Calculated properties

[PBE0-D3(BJ)/SMD//B3LYP-D4 with no outer waters] the aqueous conversion of [In(C4H5NO4)(H2O)3]⁺ (octahedral, singlet, ligand bound by 1 amine N and 2 carboxyl O) to [In(C4H6NO4)(OH)(H2O)4]⁺ (octahedral, singlet, ligand bound by 1 carboxyl O, protonated at amine N), balanced by liquid water; ligand, in any protonation state: L-aspartate (remark: not checked against measurements): standard Gibbs energy difference (products − reactants) at 25 °C = 8.9 kJ/mol